First-principles data

With r2SCAN with semicore states, we obtain for an In atom (bonded to 5 O at 2.08 to 2.23 Å) in amorphous InGaZnO4 of low density (5.24 g/cm³) (defect-free, quenched sample 5) (remark: such values missed their lab check, which had only other elements; a learned potential made the glass) a C_Q(¹¹⁵In) of 177 MHz.